Calculated properties

gas-phase reaction SiH2(NH2Me) → SiH2 + MeNH2 / a collision-limit estimate on r2SCAN-D4//PBE0-D3(BJ) (remark: not checked against measurements) / log10 of an upper bound on the high-pressure rate constant in s⁻¹ at 200 °C 1.9 / log10 of an upper bound on the high-pressure rate constant in s⁻¹ at 300 °C 4.6 / log10 of an upper bound on the high-pressure rate constant in s⁻¹ at 400 °C 6.4
gas-phase reaction HfMe → Hf + Me / a collision-limit estimate on CCSD(T)//PBE0-D3(BJ) (remark: not checked against measurements; spin-orbit coupling is treated only roughly) / log10 of an upper bound on the high-pressure rate constant in s⁻¹ at 200 °C -13.5 / log10 of an upper bound on the high-pressure rate constant in s⁻¹ at 300 °C -8.4 / log10 of an upper bound on the high-pressure rate constant in s⁻¹ at 400 °C -4.9
the gas-phase reaction InH2Cl → InHCl + H / a collision-limit estimate on PBE0-D3(BJ) (remark: not checked against measurements) / log10 of an upper bound on the high-pressure rate constant in s⁻¹ at 200 °C -13.7 / log10 of an upper bound on the high-pressure rate constant in s⁻¹ at 300 °C -8.4 / log10 of an upper bound on the high-pressure rate constant in s⁻¹ at 400 °C -4.6
gas-phase reaction Ir(EtCp)(cod) → Ir(EtCp) + cod, cod: 1,5-cyclooctadiene / a collision-limit estimate on ωB97M-V//PBE0-D3(BJ) (remark: not checked against measurements) / log10 of an upper bound on the high-pressure rate constant in s⁻¹ at 200 °C -31.6 / log10 of an upper bound on the high-pressure rate constant in s⁻¹ at 300 °C -22.2 / log10 of an upper bound on the high-pressure rate constant in s⁻¹ at 400 °C -15.6
gas-phase reaction Rh(allyl)(CO)2 → Rh(allyl)(CO) + CO / a collision-limit estimate on CCSD(T)//PBE0-D3(BJ) (remark: not checked against measurements) / log10 of an upper bound on the high-pressure rate constant in s⁻¹ at 200 °C -2.2 / log10 of an upper bound on the high-pressure rate constant in s⁻¹ at 300 °C 1.3 / log10 of an upper bound on the high-pressure rate constant in s⁻¹ at 400 °C 3.8
the gas-phase reaction InBr3 → InBr2 + Br / a collision-limit estimate on CCSD(T)//PBE0-D3(BJ) (remark: not checked against measurements) / log10 of an upper bound on the high-pressure rate constant in s⁻¹ at 200 °C -16.5 / log10 of an upper bound on the high-pressure rate constant in s⁻¹ at 300 °C -10.6 / log10 of an upper bound on the high-pressure rate constant in s⁻¹ at 400 °C -6.4
gas-phase reaction Sb(OMe)3 → Sb(OMe)2 + OMe / a collision-limit estimate on ωB97M(2)//PBE0-D3(BJ) (remark: not checked against measurements) / log10 of an upper bound on the high-pressure rate constant in s⁻¹ at 200 °C -16.8 / log10 of an upper bound on the high-pressure rate constant in s⁻¹ at 300 °C -10.6 / log10 of an upper bound on the high-pressure rate constant in s⁻¹ at 400 °C -6.3
the gas-phase reaction SiH3Me → SiH2Me + H / a collision-limit estimate on CCSD(T)//PBE0-D3(BJ) (remark: not checked against measurements) / log10 of an upper bound on the high-pressure rate constant in s⁻¹ at 200 °C -25.5 / log10 of an upper bound on the high-pressure rate constant in s⁻¹ at 300 °C -18.0 / log10 of an upper bound on the high-pressure rate constant in s⁻¹ at 400 °C -12.7